Calculated properties

V₂MoCr (F4̄3m), +3% biaxial strain in the (001) plane by MS1 -> near-Fermi-level density of states (DOS, window half-width ≈ 0.2 eV) 0.928 states/eV per atom, Fermi velocity averaged over the Fermi surface 4.638 10⁵ m/s, strain energy 29.15 meV atom⁻¹, mean in-plane normal stress in the tension-positive convention 11.09 GPa
Sr3As2 (P-3m1), on the lattice of Sr3P2 by HSE03 -> calculated lowest direct band-gap energy E_dir 1.502 eV
RbGaC₂O₆ (R3̄), on the lattice of RbAlC2O6 by DFT (PBEsol) -> calculated band gap 3.97 eV
Heusler ZrCu₂In, at 8 GPa by PET-OMAD-S (machine-learned potential) -> vL (polycrystal) 5.065 km/s, vt (polycrystal) 2.529 km/s, elastic Debye temperature θD 342.1 K
RhNiCuSn (F4̄3m) by vdW-DF3-opt2 -> atomic volume 14.0 Å³ per atom
TiMnRhSn (F4̄3m) by DFT (PBEsol) -> vL (polycrystal) 5.977 km/s, vt (polycrystal) 3.220 km/s, elastic Debye temperature θD 439.4 K
LiSrZnF₆ (P312) by WC -> near-Fermi-level density of states (DOS, window half-width ≈ 0.2 eV) 1.058 states/eV per atom
Ba2AgCuTe2F2 (P-4m2), at 4 GPa by DFT (PBEsol) -> atomic volume 21.4 Å³ per atom